{"compound": "Ba2CoO3", "space_group": "P-1", "method": "r2SCAN+U", "net spin moment [μB/atom]": 0.00}
{"compound": "HfOBr₂", "space_group": "P6₃/mmc", "method": "r2SCAN+rVV10", "mean atomic volume [Å³/atom]": 20.5}
{"compound": "Ca₄Cu₂Mn₉O₂₄", "space_group": "Cm", "method": "r²SCAN", "net spin moment [μB/atom]": 0.00}
{"compound": "Li₂B₂Se₅", "space_group": "Cmcm", "method": "PBE", "density [g/cm3]": 3.26, "energy relative to competing phases [meV atom⁻¹]": 17, "cohesion energy [eV atom⁻¹]": 3.70}
{"compound": "KCoO₂", "space_group": "Pna2₁", "method": "r2SCAN+U", "calculated electronic band gap [eV]": 1.64}
{"compound": "RbOsO₃", "space_group": "P6₃/mmc", "method": "r²SCAN", "mean atomic volume [Å³/atom]": 13.9}
{"compound": "Fe₂TiO₄", "space_group": "C2/m", "experimental value": "Fe2TiO4 (Fd-3m): band gap 2.12 eV", "method": "r2SCAN+U", "calculated electronic band gap [eV]": 2.41}
{"compound": "Cr(SeO₄)F", "space_group": "C2/c", "method": "r2SCAN+U", "density [g/cm3]": 4.08, "energy relative to competing phases [meV atom⁻¹]": -38}